DFT results

rhombohedral Sn$_3$SiGe (space group R3m, No. 160)
functional: vdW-DF2
remark: doubtful: it includes the strain energy of another functional's geometry
energy of mixing from Sn3Ge2 and Sn3Si2 in the R3m structure: 6.578 meV/atom